Simulation summary

| Compound | Symmetry | Functional | G_VRH [GPa] | E_Hill [GPa] | Single-crystal elastic constant C11 [GPa] | Single-crystal elastic constant C12 [GPa] | Single-crystal elastic constant C13 [GPa] | Single-crystal elastic constant C33 [GPa] |
|---|---|---|---|---|---|---|---|---|
| ordered AlP₀.₅As₀.₅ | No. 160 | MACE-MPA-0 (machine-learned potential) | 39.02 | 102.4 | 152.0 | 64.48 | 55.80 | 162.3 |